DFT results

When the (10-12) face of Zr6N (P-3m1) is calculated with DFT-r2SCAN, the work function is 3.63 eV.

When tetragonal perovskite BaTiO3 is calculated with r²SCAN+rVV10, without spin-orbit coupling, over all directions, the electron effective mass is 0.70 electron masses. As measured, it has an electron mass of 6.5 m_e (n-type).

We ran DFT-r2SCAN on DyPd5Ge (P4/mmm) and found that its formation energy is -0.79 eV per atom.

When Ga on Ge's site in Ge4SeS3 (P-1) is calculated with the study of a defect (r²SCAN+rVV10, along one configuration coordinate), the defect's Huang-Rhys factor is 10.9 and the room-temperature width of the acceptor's emission band is 0.31 eV.

When NdNiGa2 (Cmmm) is calculated with DFT-r2SCAN, the formation energy is -0.69 eV per atom.

When Mg3SeS2 (P-3m1) is calculated with DFT-r2SCAN, the volume is 18.5 Å³ per atom.

When the (110) face of Y2NiAlGe5 (Amm2) (nonmagnetic calculation) is calculated with DFT-r2SCAN, the surface energy is 1.12 J/m².

We ran DFT-r2SCAN on InVO2 (C2/m) and found that its shear modulus is 53 GPa and its Young's modulus is 139 GPa.

When orthorhombic CoTe2 is calculated with r²SCAN+rVV10, the largest atomic moment is 1.15 μB, the magnetisation is 0.18 T, the size of the spin polarisation at Fermi level is 100 % and the lead of parallel spins over the best other order is 86.6 meV per magnetic atom.

When the (010) face of Hf2Ga3Al (Cmmm) is calculated with DFT-r2SCAN, the work function is 3.98 eV.

When V5Si2B (I4/mcm) is calculated with DFT-r2SCAN, the elongation of the equilibrium shape is 1, the flatness of the equilibrium shape is 1.11, the mean surface energy of the equilibrium shape is 2.71 J/m², the formation energy of a 5 nm particle is -0.381 eV per atom, the sphericity of the equilibrium shape is 0.97 and the share of the equilibrium shape on {001} is 8.3 %.

We ran r²SCAN+D4 on the (60-1) face of Th2CI3 (C2/m) and found that its work function is 3.55 eV.

When Ti4CoPd (P4/mmm) is calculated with r²SCAN+rVV10, the computed band gap is 0.00 eV.

We ran DFT (LDA) on an isolated Cr solute atom in orthorhombic PdGe and found that its heat of solution of Cr is 0.34 eV, its heat of solution of Cr at saturation is 0.58 eV and its change of volume by one atom of Cr is -4.2 Å³.

When Ba2AgScO4 (P4/mmm) is calculated with r²SCAN+rVV10, the magnetic moment is 0.00 μB per atom.

When CrOF3 (P41) is calculated with r²SCAN+U, the largest atomic moment is 0.89 μB, the magnetisation is 0.20 T and the lead of parallel spins over the best other order is 2 meV per magnetic atom.

When AgPb11Sn4Te16 (P1) is calculated with HSEsol, the formation energy is -0.36 eV per atom.

We ran r²SCAN+rVV10 on Y3GaTe2 (C2/m) and found that its bulk modulus is 60 GPa.

When a neutral missing cobalt atom in Fe2Co3Si (P-3m1) (Co-rich) is calculated with DFT-r2SCAN, the formation energy is 1.24 eV.

We ran DFT-r2SCAN on SrLa2Ta2N6 (I4/mmm) and found that its shear modulus is 78 GPa and its Young's modulus is 199 GPa.

We ran r²SCAN+rVV10 on Rb2PrCl5 (Pnma) and found that its bulk modulus is 22 GPa.

When Hf4NiRh (F-43m) (compare: elements) is calculated with RPBE, the volume in RPBE is 19.34 Å³ per atom and the formation energy in RPBE is -0.461 eV per atom.

We ran DFT-r2SCAN on SrZn5 (Pnma) (remark: another defect is cheaper) and found that its energy of the cheapest swap of two unlike atoms is 3.37 eV.

We ran DFT-r2SCAN on FeNi12Ge3 (P4/mmm) (remark: the magnetic order is undecided) and found that its largest atomic moment is 3.24 μB, its magnetisation is 0.43 T, its size of the spin polarisation at Fermi level is 54 % and its lead of parallel spins over the best other order is 1 meV per magnetic atom.

We ran a hydrogen-like model (on r²SCAN's band mass) on an interstitial lithium atom in tausonite (SrTiO3) (remark: a hydrogen-like estimate) and found that its defect's donor level, below the conduction-band bottom is 0.00 eV and its defect's deepest level, from the nearer band edge is 0.00 eV.

When the (001) surface of Y7NbV8O32 (I-4) is calculated with DFT-r2SCAN, the surface energy is 0.80 J/m².

We ran DFT-r2SCAN on the (100) face of olivine-type MgAl2S4 and found that its ionization energy is 6.65 eV.

When the (110) face of Sc2TiN3 (I4/mmm) is calculated with DFT-r2SCAN, the surface energy is 1.32 J/m².

When Mn7InN2 (Fm-3m) is calculated with DFT-r2SCAN, the bulk modulus is 122 GPa.

We ran DFT-r2SCAN on the (210) surface of Cd2Nb2O7 (Fd-3m) and found that its surface energy is 1.26 J/m².

We ran DFT-r2SCAN on SmPd2Al3 (P6/mmm) and found that its formation energy is -0.90 eV per atom.

When Nd2Ni12P7 (P-6) is calculated with DFT-PBEsol (remark: 4f moments left out), the magnetic moment is 0.00 μB per atom.